DFT results

Formula & Space group & Functional & Remark & Result \\
\hline
ordered Mg2Sn0.5Si0.5O4 & P3m1 & r2SCAN meta-GGA & - & hole conductivity effective mass (directional harmonic mean) 3.693 m₀ \\
ordered CdSi0.5Ge0.5N2 & I-4 & r2SCAN meta-GGA & - & hole conductivity effective mass (directional harmonic mean) 1.092 m₀; Γ-point frequency of the computational cell's topmost phonon branch 857.3 1/cm; energy of mixing ΔE_mix (reference states: CdGeN2 and CdSiN2, both in space group I-42d) 3.836 meV/atom \\
Cs2CaClI3 & Immm & MS2 & doubtful & hole conductivity effective mass (directional harmonic mean) 1.672 m₀ \\
Y3BiO7 (yttrium bismuth oxide) & Cmcm & r2SCAN meta-GGA & - & hole conductivity effective mass (directional harmonic mean) 1.522 m₀ \\
InGa4P3As2 & R3m & MGGAC & - & hole conductivity effective mass (directional harmonic mean) 0.279 m₀ \\
KBaSeI & P4/mmm & rMS-RPBEl & - & hole conductivity effective mass (directional harmonic mean) 0.650 m₀ \\
LiThNTe & R-3m & r2SCAN meta-GGA & - & hole conductivity effective mass (directional harmonic mean) 0.624 m₀ \\
CdTlAs3O6 & R3 & DFT (PBEsol) & doubtful & hole conductivity effective mass (directional harmonic mean) 1.165 m₀ \\
PtSe2Br6 & P-1 & rVV10 & doubtful & hole conductivity effective mass (directional harmonic mean) 0.652 m₀ \\
Fr2K6Te3Se & Fmm2 & DFT (PBEsol) & - & hole conductivity effective mass (directional harmonic mean) 1.594 m₀; isotropic shear modulus μ (Hill approximation) 3.63 GPa; Hill Young's modulus EH 10.00 GPa; ν (Hill average) 0.377; longitudinal sound speed in the polycrystalline material 2.321 km s⁻¹ \\
Ba3PCl3 & Pm-3m & r2SCAN meta-GGA & - & hole conductivity effective mass (directional harmonic mean) 0.404 m₀; isotropic shear modulus μ (Hill approximation) 17.90 GPa; Hill Young's modulus EH 45.12 GPa; stiffness matrix element C11 75.13 GPa; stiffness matrix element C12 9.49 GPa \\
intermetallic Be4IrAl & F-43m & r2SCAN meta-GGA & - & hole conductivity effective mass (directional harmonic mean) 0.268 m₀ \\
Sr2Ca2Cd2As2SbP & Cm & SOGGA & - & hole conductivity effective mass (directional harmonic mean) 0.221 m₀; energy of mixing ΔE_mix (reference states: SrCaCdAsSb and SrCaCdAsP, both in space group Cmc21) 13.31 meV/atom \\
CaSiAs2 & I-42d & mBEEF & - & hole conductivity effective mass (directional harmonic mean) 0.356 m₀ \\
ZrTe2S6 & C2/m & HSE06+D3(BJ) & doubtful & hole conductivity effective mass (directional harmonic mean) 0.342 m₀ \\
PbZnHg2S4 (lead zinc mercury sulfide) & I-42m & DFT-LDA & - & hole conductivity effective mass (directional harmonic mean) 0.687 m₀ \\